DFT results

r²SCAN+rVV10 with HSE06 band edges predicts that K on Zn's site in MgZnSe2 (P-4m2) (an ordered alloy) (remark: a further charge may be stable; this method missed its lab check) has an upper limit of the stable charge-state range of 0.00 e and a lower limit of the stable charge states of -1 e.
one-shot HSE06 on r²SCAN+rVV10 orbitals and geometries predicts that a slab model of the monoclinic ZrO2 (-111) surface (P21/c, free-standing, 6 cation layers) (bare slab, 2 Sc_Zr + 1 V_O per 44 Å² cell, Sc in the middle layers) (remark: not checked against measurements) has a scandium dissolution energy (bixbyite Sc2O3 in, monoclinic ZrO2 out) of 0.723 eV per Sc.
r²SCAN+rVV10 predicts that the reaction Al-N + NH3 → Al-NH2 + H-N of one molecule with one Al-N bond in amorphous Al3O3N network (at one 1.88 Å bond picked for a low transition state and for a low product, with the attacked Al bonded to 4 O and 1 N, and the leaving N to 4 Al at angles of 89°, 109° and 110° to the bond, in the product) (remark: a learned potential made the glass; other bonds change too; the attacked bond doesn't fully break) has a Bader charge on Al at the site of attack of 2.50 e, a Bader charge q(N) of the leaving atom of -1.98 e, a QTAIM charge of the molecule's N atom of -1.63 e and a QTAIM charge of the transferred H atom of 0.38 e.
HSE06 hybrid DFT gives near-interfacial O_i defect in an a-HfO2/a-Al2O3 stack (layer: amorphous HfO2, distance from interface 1: 1.8 Å, bonded atoms: 2 Al + 1 O (charge +2), 4 Al (charge -2)) (remark: one site in one model; its depth differs with its charge; this method missed its lab check) an isotropic O-17 hyperfine coupling constant of the atom with the largest spin density, charge state +1 of -56.9 MHz.
HSE06 + one-dimensional multiphonon theory gives the germanium-sodium pair (Ge_Si–Na_i) in α-quartz SiO2 (P3_221) (total spin moment of 0 μB in the +1 charge state and 1 μB in the 0 charge state, with a metastable structure in the +1 charge state) (remark: one charge is never the lowest (negative U); one vibration describes it poorly; from an extrapolated curve; near or past the s-wave limit, so it only shows fast capture; such values missed their lab check badly, and real capture can be far faster) a σn (direct multiphonon, 300 K, q = +1) of 4.4e-12 cm², a σn (direct multiphonon, 150 K, q = +1) of 8e-12 cm², a σn (direct multiphonon, 450 K, q = +1) of 3e-12 cm², a nonradiative electron capture coefficient at 300 K, direct multiphonon emission, for a center initially in charge state +1 of 7.3e-05 cm³/s and a thermal activation energy of σn near 300 K, electron capture at q = +1 of -0.02 eV.
ωB97M-V/SMD//B3LYP-D4 with no outer waters gives the complex formation step NH2OH + [Ga(NH2OH)2(H2O)4]³⁺ ⇌ [Ga(NH2OH)3(H2O)3]³⁺ + H2O in aqueous medium (ligand, in any protonation state: hydroxylamine) (remark: this method missed its lab check; the method's mean absolute error on like measurements is 9.3 log units) a log₁₀ K_bind (25 °C) of 4.5 and a ΔG° of reaction at 25 °C of -25.9 kJ mol⁻¹.
r²SCAN+rVV10//rev-vdW-DF2 predicts that the elementary step chd* → cyclo[CH2CHCHCHCHCH]* + H* on Ir(111) with coadsorbed CO at 5.8 per nm² (1.03 nm² cell, chd: 1,3-cyclohexadiene) (remark: the same calculation in rev-vdW-DF2 missed its lab check on clean surfaces' barriers; the layer rearranges into a higher form than its reference, and a lower one may exist) has a forward barrier Ea,fwd, referenced to the adsorbed reactant of 0.56 eV and a transition-state destabilization relative to the clean surface, both energies referenced to the gas (positive = less stable) of 0.80 eV.
r²SCAN with HSE06 band edges predicts that interstitial Fe in InAlP2 (P-4m2) (remark: a lower state may be missing) has a ZPL energy for hole capture by the 0 charge state of 1.55 eV, a Franck–Condon relaxation energy on hole trapping by the 0 charge state of 0.28 eV, a mean energy of the phonons coupled to hole capture by a centre of charge 0 of 27 meV, a lower bound on the Huang–Rhys factor S for hole capture in charge state 0 of 10.1, a classical barrier for nonradiative hole capture in charge state 0 of 1.47 eV and an emission linewidth at 300 K for hole capture by the 0 charge state of 0.29 eV.
PBEsol (partly with r²SCAN force constants) + T-matrix predicts that a tellurium-for-carbon substitution (Te_C) in 4H-SiC (P6_3mc) (4H, C(k) site, q = +2) (remark: not checked against measurements; the defect's scattering is probably a little low; a charged defect's resonance can depend on the cell's size; from a small supercell, whose images affect the defect strongly) has a lowest resonant phonon-scattering frequency, sharp or broad, from the scattering phase shifts of 3.3 THz.
r²SCAN-D4//ωB97X-D3(BJ) predicts that the gas-phase silylation Cu(acac)2 + SiHCl3 → Cu(SiCl3)(acac) + Hacac (Hacac: acetylacetone (enol), acac: acetylacetonate) (remark: not checked against measurements) has an enthalpy change of the reaction at 298 K of 98.5 kJ mol⁻¹.
BEEF-vdW on rev-vdW-DF2 geometries gives an ordered monolayer of the alcohol C10H5F17O (R-OH → RO* + ½ H2, R = 1H,1H,2H,2H-perfluorodecyl) on Ru(0001) (clean surface) (packing density 3.17 molecules/nm², 2 per supercell) (remark: not checked against measurements) an average reaction energy per adsorbate (uncoated surface and gas as reference, negative = favourable) of -1.25 eV and a Φ_bare of 5.24 eV.
r²SCAN+rVV10 predicts that Gd-substituted polar orthorhombic HfO2 with Gd on 6.25% of cation sites and 1.56% of the O sites vacant to compensate it ((111) film, -2% biaxial strain, Hf30Gd2O63 SQS cell, homogeneous polarization switching with polar and spacer layers interchanged) (remark: 4f levels left out) has a transition-state volume per cation of 33.11 Å³ and a computed bandgap (at the transition state) of 4.1 eV.